Calculated properties

unsupported (-111) nanosheet comprising 5 cationic layers of m-HfO2 (P21/c), adsorbate density 5 H2O/44 Å² on each face by r2SCAN+rVV10 (remark: not checked against measurements) -> average bond length in cation layer 1 from the surface (averaged over both surfaces) 2.134 Å, average bond length in cation layer 2 from the surface (averaged over both surfaces) 2.125 Å, average bond length in cation layer 3 from the surface (averaged over both surfaces) 2.125 Å